Relaxed structures from a DFT study of CH3CH(CH3)NCHCNCH(CH3)CH3 adsorbed on Co/Si-terminated CoSi2(110)

They can include metastable forms and reference structures, such as a clean host or a free molecule. Learned potentials proposed many of the starting structures, and made any amorphous part.

A slab (C8Co40H15N2Si80), relaxed in rev-vdW-DF2 with the first 72 atoms held:
145
Lattice="13.1029 0 0 -4.3676 12.3535 0 0 0 25" pbc="T T F"
Co 0 0 6
Co 6.551 0 6
Si 2.184 0.772 6
Si 8.735 0.772 6
Si 0 2.316 6
Si 6.551 2.316 6
Co 2.184 3.088 6
Co 8.735 3.088 6
Si 4.368 3.861 6
Si 10.919 3.861 6
Si 2.184 5.405 6
Si 8.735 5.405 6
Co -2.184 6.177 6
Co 4.368 6.177 6
Si 0 6.949 6
Si 6.551 6.949 6
Si -2.184 8.493 6
Si 4.368 8.493 6
Co 0 9.265 6
Co 6.552 9.265 6
Si 2.184 10.037 6
Si 8.735 10.037 6
Si 0 11.581 6
Si 6.551 11.581 6
Co 3.276 0 7.891
Co 9.827 0 7.891
Si 5.46 0.772 7.891
Si 12.011 0.772 7.891
Si 3.276 2.316 7.891
Si 9.827 2.316 7.891
Co -1.092 3.088 7.891
Co 5.459 3.088 7.891
Si 1.092 3.861 7.891
Si 7.643 3.861 7.891
Si -1.092 5.405 7.891
Si 5.46 5.405 7.891
Co 1.092 6.177 7.891
Co 7.643 6.177 7.891
Si 3.276 6.949 7.891
Si 9.827 6.949 7.891
Si 1.092 8.493 7.891
Si 7.643 8.493 7.891
Co -3.276 9.265 7.891
Co 3.276 9.265 7.891
Si -1.092 10.037 7.891
Si 5.46 10.037 7.891
Si -3.276 11.581 7.891
Si 3.276 11.581 7.891
Co 0 0 9.783
Co 6.551 0 9.783
Si 2.184 0.772 9.783
Si 8.735 0.772 9.783
Si 0 2.316 9.783
Si 6.551 2.316 9.783
Co 2.184 3.088 9.783
Co 8.735 3.088 9.783
Si 4.368 3.861 9.783
Si 10.919 3.861 9.783
Si 2.184 5.405 9.783
Si 8.735 5.405 9.783
Co -2.184 6.177 9.783
Co 4.368 6.177 9.783
Si 0 6.949 9.783
Si 6.551 6.949 9.783
Si -2.184 8.493 9.783
Si 4.368 8.493 9.783
Co 0 9.265 9.783
Co 6.552 9.265 9.783
Si 2.184 10.037 9.783
Si 8.735 10.037 9.783
Si 0 11.581 9.783
Si 6.551 11.581 9.783
Co 9.847 0.011 11.632
Co 5.449 3.107 11.624
Co 12.006 3.074 11.63
Co 7.63 6.186 11.622
Co -1.087 12.297 11.647
Si 5.442 0.788 11.661
Si 12.032 0.755 11.713
Si 3.275 2.288 11.682
Si 9.811 2.332 11.711
Si 1.089 3.817 11.702
Si 7.652 3.861 11.7
Si -1.121 5.378 11.69
Si 5.448 5.415 11.683
Co 1.083 6.164 11.69
Si 9.82 6.95 11.68
Si 3.272 6.963 11.719
Si 1.113 8.468 11.664
Si 7.641 8.506 11.705
Co -3.24 9.268 11.66
Co 3.274 9.29 11.668
Si 5.477 10.044 11.716
Si -3.292 11.585 11.711
Si 3.305 11.645 11.666
Si -1.024 9.981 11.764
Si 2.192 10.247 13.423
Co 6.539 0.142 13.505
Si 8.77 0.78 13.549
Si -0.034 2.315 13.548
Co 2.198 2.983 13.548
Si 10.949 3.824 13.55
Si 2.188 5.297 13.506
Co 10.83 6.141 13.533
Co 4.389 6.151 13.527
Si -0.104 6.858 13.537
Si 2.221 0.675 13.567
Si 6.51 2.437 13.568
Co 8.731 3.117 13.594
Si 4.372 3.828 13.599
Si 8.631 5.438 13.562
Si 6.566 6.948 13.579
Si -2.128 8.477 13.565
Si 4.349 8.509 13.58
Co 6.573 9.279 13.581
Si 8.778 10.014 13.551
Si 0.016 11.567 13.587
Si 6.508 11.607 13.568
Co 8.73 12.336 13.603
Co 0.206 9.13 13.665
C 1.721 8.478 14.802
N 2.964 9.31 14.82
N 1.031 6.156 14.91
C 1.918 7.212 15.266
H -0.097 4.527 15.537
H 2.81 6.926 15.835
H 4.22 10.657 15.75
C 0.47 5.33 16.039
C 3.434 9.959 16.094
H 1.937 11.547 16.101
H 2.273 4.116 16.244
H -1.316 6.559 16.261
H 4.824 8.332 16.541
C 2.32 10.754 16.763
C 1.576 4.694 16.872
C -0.484 6.174 16.874
C 4.065 8.948 17.047
H 1.478 10.102 17.042
H 0.037 7.032 17.327
H 2.149 5.446 17.438
H 3.306 8.29 17.496
H 1.125 4.002 17.598
H -0.911 5.56 17.68
H 2.71 11.231 17.674
H 4.562 9.489 17.866

A slab (C8Co40H15N2Si80), relaxed in rev-vdW-DF2 with the first 72 atoms held:
145
Lattice="13.1029 0 0 -4.3676 12.3535 0 0 0 25" pbc="T T F"
Co 0 0 6
Co 6.551 0 6
Si 2.184 0.772 6
Si 8.735 0.772 6
Si 0 2.316 6
Si 6.551 2.316 6
Co 2.184 3.088 6
Co 8.735 3.088 6
Si 4.368 3.861 6
Si 10.919 3.861 6
Si 2.184 5.405 6
Si 8.735 5.405 6
Co -2.184 6.177 6
Co 4.368 6.177 6
Si 0 6.949 6
Si 6.551 6.949 6
Si -2.184 8.493 6
Si 4.368 8.493 6
Co 0 9.265 6
Co 6.552 9.265 6
Si 2.184 10.037 6
Si 8.735 10.037 6
Si 0 11.581 6
Si 6.551 11.581 6
Co 3.276 0 7.891
Co 9.827 0 7.891
Si 5.46 0.772 7.891
Si 12.011 0.772 7.891
Si 3.276 2.316 7.891
Si 9.827 2.316 7.891
Co -1.092 3.088 7.891
Co 5.459 3.088 7.891
Si 1.092 3.861 7.891
Si 7.643 3.861 7.891
Si -1.092 5.405 7.891
Si 5.46 5.405 7.891
Co 1.092 6.177 7.891
Co 7.643 6.177 7.891
Si 3.276 6.949 7.891
Si 9.827 6.949 7.891
Si 1.092 8.493 7.891
Si 7.643 8.493 7.891
Co -3.276 9.265 7.891
Co 3.276 9.265 7.891
Si -1.092 10.037 7.891
Si 5.46 10.037 7.891
Si -3.276 11.581 7.891
Si 3.276 11.581 7.891
Co 0 0 9.783
Co 6.551 0 9.783
Si 2.184 0.772 9.783
Si 8.735 0.772 9.783
Si 0 2.316 9.783
Si 6.551 2.316 9.783
Co 2.184 3.088 9.783
Co 8.735 3.088 9.783
Si 4.368 3.861 9.783
Si 10.919 3.861 9.783
Si 2.184 5.405 9.783
Si 8.735 5.405 9.783
Co -2.184 6.177 9.783
Co 4.368 6.177 9.783
Si 0 6.949 9.783
Si 6.551 6.949 9.783
Si -2.184 8.493 9.783
Si 4.368 8.493 9.783
Co 0 9.265 9.783
Co 6.552 9.265 9.783
Si 2.184 10.037 9.783
Si 8.735 10.037 9.783
Si 0 11.581 9.783
Si 6.551 11.581 9.783
Co 3.229 -0.001 11.605
Si 9.822 2.253 11.606
Co 5.432 3.036 11.627
Si 7.565 3.811 11.619
Co 3.334 9.244 11.625
Co -3.228 9.267 11.596
Co 5.424 12.336 11.609
Si 5.423 0.714 11.704
Si 11.98 0.752 11.688
Si 3.247 2.306 11.7
Si 1.11 3.876 11.702
Si 5.457 5.368 11.669
Si -1.095 5.453 11.736
Co 1.101 6.207 11.7
Co 7.625 6.204 11.729
Si 3.331 6.95 11.706
Si 9.876 6.973 11.711
Si 7.683 8.539 11.72
Si 1.145 8.551 11.674
Si 5.497 10.038 11.699
Si -1.05 10.054 11.688
Si -3.312 11.581 11.704
Si 3.237 11.554 11.7
Co -1.107 3.131 11.795
Si 8.801 5.2 13.271
Co 8.694 2.944 13.411
Si 0.072 2.174 13.495
Si 6.504 2.176 13.538
Si 2.318 5.37 13.498
Co 4.487 6.204 13.532
Si 0.038 7.155 13.475
Si 2.143 0.712 13.587
Si 8.604 0.663 13.575
Co 2.185 3.06 13.562
Si 4.409 3.86 13.553
Si 10.776 3.869 13.582
Si 4.511 8.546 13.612
Si -2.09 8.671 13.58
Co 0.163 9.452 13.57
Co 6.673 9.492 13.563
Si 2.437 9.884 13.643
Si 8.94 9.952 13.591
Si -0.219 11.723 13.621
Si 6.354 11.761 13.626
Co 2.041 12.155 13.591
Co 8.616 12.247 13.578
Co -2.09 6.37 13.714
Si 6.705 7.109 13.679
C 8.892 6.05 14.904
N 11.088 4.934 15.098
N 7.822 6.853 15.147
H -0.079 4.237 15.36
C 10.125 5.856 15.581
C -0.89 4.576 16.029
H 6.596 8.079 16.25
H 11.458 2.543 16.284
H -0.199 6.639 16.251
H 8.961 9.041 16.311
H 10.364 6.315 16.539
C 7.476 7.445 16.463
C 11.766 3.403 16.899
C -0.357 5.736 16.861
H 6.223 5.745 16.994
C 8.553 8.351 17.062
H 0.616 5.442 17.28
C 7.047 6.333 17.424
H -0.51 3.081 17.548
H 10.916 3.694 17.537
H 9.383 7.78 17.502
H 7.885 5.65 17.631
H -1.015 5.987 17.706
H 8.107 8.949 17.871
H 6.712 6.763 18.379

A slab (C8Co40H15N2Si80), relaxed in rev-vdW-DF2 with the first 72 atoms held:
145
Lattice="13.1029 0 0 -4.3676 12.3535 0 0 0 25" pbc="T T F"
Co 0 0 6
Co 6.551 0 6
Si 2.184 0.772 6
Si 8.735 0.772 6
Si 0 2.316 6
Si 6.551 2.316 6
Co 2.184 3.088 6
Co 8.735 3.088 6
Si 4.368 3.861 6
Si 10.919 3.861 6
Si 2.184 5.405 6
Si 8.735 5.405 6
Co -2.184 6.177 6
Co 4.368 6.177 6
Si 0 6.949 6
Si 6.551 6.949 6
Si -2.184 8.493 6
Si 4.368 8.493 6
Co 0 9.265 6
Co 6.552 9.265 6
Si 2.184 10.037 6
Si 8.735 10.037 6
Si 0 11.581 6
Si 6.551 11.581 6
Co 3.276 0 7.891
Co 9.827 0 7.891
Si 5.46 0.772 7.891
Si 12.011 0.772 7.891
Si 3.276 2.316 7.891
Si 9.827 2.316 7.891
Co -1.092 3.088 7.891
Co 5.459 3.088 7.891
Si 1.092 3.861 7.891
Si 7.643 3.861 7.891
Si -1.092 5.405 7.891
Si 5.46 5.405 7.891
Co 1.092 6.177 7.891
Co 7.643 6.177 7.891
Si 3.276 6.949 7.891
Si 9.827 6.949 7.891
Si 1.092 8.493 7.891
Si 7.643 8.493 7.891
Co -3.276 9.265 7.891
Co 3.276 9.265 7.891
Si -1.092 10.037 7.891
Si 5.46 10.037 7.891
Si -3.276 11.581 7.891
Si 3.276 11.581 7.891
Co 0 0 9.783
Co 6.551 0 9.783
Si 2.184 0.772 9.783
Si 8.735 0.772 9.783
Si 0 2.316 9.783
Si 6.551 2.316 9.783
Co 2.184 3.088 9.783
Co 8.735 3.088 9.783
Si 4.368 3.861 9.783
Si 10.919 3.861 9.783
Si 2.184 5.405 9.783
Si 8.735 5.405 9.783
Co -2.184 6.177 9.783
Co 4.368 6.177 9.783
Si 0 6.949 9.783
Si 6.551 6.949 9.783
Si -2.184 8.493 9.783
Si 4.368 8.493 9.783
Co 0 9.265 9.783
Co 6.552 9.265 9.783
Si 2.184 10.037 9.783
Si 8.735 10.037 9.783
Si 0 11.581 9.783
Si 6.551 11.581 9.783
Co 9.841 0.018 11.642
Co -1.085 3.096 11.623
Co 5.462 3.106 11.627
Co 1.112 6.17 11.619
Co 7.62 6.176 11.637
Co 9.824 9.261 11.634
Co -1.09 12.347 11.644
Si 5.447 0.789 11.652
Si 12.034 0.775 11.706
Si 3.26 2.315 11.688
Si 9.828 2.34 11.705
Si 1.107 3.848 11.696
Si 7.663 3.863 11.701
Si -1.093 5.421 11.706
Si 5.425 5.42 11.748
Si 9.827 6.931 11.696
Si 1.069 8.48 11.714
Si 7.644 8.492 11.664
Si -1.099 10.036 11.669
Si 5.471 10.057 11.689
Si -3.288 11.59 11.702
Si 3.283 11.601 11.689
Si 3.308 6.889 11.783
Co 3.266 9.257 11.751
Co 6.516 0.099 13.495
Si 2.214 0.759 13.545
Si 8.719 0.796 13.513
Si 6.578 2.373 13.535
Si 4.375 3.781 13.509
Si 4.449 8.408 13.478
Si -2.243 8.476 13.542
Co 6.598 9.241 13.517
Co -0.1 9.252 13.522
Si 8.745 10.047 13.534
Si 2.089 10.14 13.52
Si 6.563 11.56 13.524
Co 0.017 0.019 13.582
Si -0.032 2.347 13.553
Co 2.179 3.071 13.568
Co 8.764 3.135 13.581
Si 10.979 3.832 13.55
Si 2.114 5.405 13.562
Si 8.707 5.446 13.553
Co 10.903 6.162 13.58
Si 0.025 6.907 13.561
Si 6.583 6.935 13.573
Si -0.006 11.578 13.586
Co 4.393 6.04 13.806
C 3.549 8.597 15.109
N 2.624 9.569 15.165
N 4.33 6.456 15.728
H 6.199 4.348 15.817
H 1.344 10.909 16.05
C 3.862 7.631 16.107
H 3.675 3.734 16.172
H 0.309 8.684 16.31
C 1.975 10.074 16.403
H 6.843 5.813 16.594
C 6.11 4.999 16.697
C 4.695 5.545 16.847
H 3.637 11.405 16.829
C 3.655 4.439 17.016
C 1.043 9.047 17.046
H 2.639 4.855 17.091
H 3.719 7.822 17.177
C 3.016 10.664 17.354
H 1.58 8.177 17.45
H 6.367 4.408 17.589
H 4.674 6.166 17.763
H 3.681 9.897 17.777
H 3.871 3.873 17.934
H 0.494 9.523 17.871
H 2.505 11.166 18.188

A slab (C8Co40H15N2Si80), relaxed in rev-vdW-DF2 with the first 72 atoms held:
145
Lattice="13.1029 0 0 -4.3676 12.3535 0 0 0 25" pbc="T T F"
Co 0 0 6
Co 6.551 0 6
Si 2.184 0.772 6
Si 8.735 0.772 6
Si 0 2.316 6
Si 6.551 2.316 6
Co 2.184 3.088 6
Co 8.735 3.088 6
Si 4.368 3.861 6
Si 10.919 3.861 6
Si 2.184 5.405 6
Si 8.735 5.405 6
Co -2.184 6.177 6
Co 4.368 6.177 6
Si 0 6.949 6
Si 6.551 6.949 6
Si -2.184 8.493 6
Si 4.368 8.493 6
Co 0 9.265 6
Co 6.552 9.265 6
Si 2.184 10.037 6
Si 8.735 10.037 6
Si 0 11.581 6
Si 6.551 11.581 6
Co 3.276 0 7.891
Co 9.827 0 7.891
Si 5.46 0.772 7.891
Si 12.011 0.772 7.891
Si 3.276 2.316 7.891
Si 9.827 2.316 7.891
Co -1.092 3.088 7.891
Co 5.459 3.088 7.891
Si 1.092 3.861 7.891
Si 7.643 3.861 7.891
Si -1.092 5.405 7.891
Si 5.46 5.405 7.891
Co 1.092 6.177 7.891
Co 7.643 6.177 7.891
Si 3.276 6.949 7.891
Si 9.827 6.949 7.891
Si 1.092 8.493 7.891
Si 7.643 8.493 7.891
Co -3.276 9.265 7.891
Co 3.276 9.265 7.891
Si -1.092 10.037 7.891
Si 5.46 10.037 7.891
Si -3.276 11.581 7.891
Si 3.276 11.581 7.891
Co 0 0 9.783
Co 6.551 0 9.783
Si 2.184 0.772 9.783
Si 8.735 0.772 9.783
Si 0 2.316 9.783
Si 6.551 2.316 9.783
Co 2.184 3.088 9.783
Co 8.735 3.088 9.783
Si 4.368 3.861 9.783
Si 10.919 3.861 9.783
Si 2.184 5.405 9.783
Si 8.735 5.405 9.783
Co -2.184 6.177 9.783
Co 4.368 6.177 9.783
Si 0 6.949 9.783
Si 6.551 6.949 9.783
Si -2.184 8.493 9.783
Si 4.368 8.493 9.783
Co 0 9.265 9.783
Co 6.552 9.265 9.783
Si 2.184 10.037 9.783
Si 8.735 10.037 9.783
Si 0 11.581 9.783
Si 6.551 11.581 9.783
Co 3.323 0.002 11.596
Co 5.413 3.087 11.605
Co 11.976 3.071 11.609
Si -1.097 5.341 11.606
Co 7.616 6.124 11.627
Si 9.749 6.899 11.619
Co 5.517 12.333 11.626
Si 5.501 0.788 11.688
Si 12.049 0.772 11.7
Si 3.239 2.316 11.704
Si 9.788 2.288 11.7
Si 1.061 3.84 11.688
Si 7.607 3.802 11.704
Si 5.43 5.394 11.7
Si 3.294 6.964 11.702
Si 1.088 8.541 11.736
Si 7.641 8.457 11.67
Co 3.284 9.296 11.699
Co 9.809 9.292 11.729
Si 5.515 10.038 11.706
Si -1.042 10.062 11.711
Si -3.236 11.627 11.721
Si 3.328 11.639 11.674
Co 1.077 6.219 11.795
Si -2.117 8.289 13.269
Co 10.878 6.032 13.411
Si 2.255 5.263 13.496
Si 8.688 5.264 13.538
Si 4.501 8.458 13.498
Co 6.67 9.292 13.532
Si 2.223 10.242 13.477
Co 0.12 0.225 13.563
Co 6.714 0.186 13.57
Si 8.988 0.619 13.643
Si 2.388 0.687 13.591
Si -0.197 2.495 13.625
Si 6.332 2.457 13.62
Co 8.593 2.89 13.591
Co 2.065 2.982 13.578
Si 4.327 3.8 13.587
Si 10.788 3.751 13.574
Co 4.368 6.148 13.563
Si 6.593 6.948 13.553
Si -0.143 6.955 13.584
Si 6.694 11.633 13.612
Si 0.094 11.758 13.58
Co 0.093 9.457 13.715
Si 8.887 10.195 13.679
C -2.029 9.135 14.904
N 0.168 8.021 15.1
N -3.1 9.936 15.148
H 2.106 7.334 15.361
C -0.797 8.941 15.583
C 1.293 7.666 16.031
H 0.544 5.63 16.281
H 1.971 9.732 16.261
H 8.767 11.147 16.258
H -1.986 12.138 16.315
H -0.56 9.399 16.542
C -3.449 10.521 16.467
C 0.852 6.488 16.898
C 1.819 8.826 16.867
H 8.421 8.807 16.998
C -2.379 11.437 17.065
H 2.795 8.537 17.285
C 9.24 9.403 17.426
H 1.683 6.166 17.542
H 0.004 6.775 17.54
H -1.538 10.874 17.493
H -3.017 8.727 17.63
H 1.16 9.069 17.714
H -2.826 12.023 17.881
H 8.904 9.828 18.384
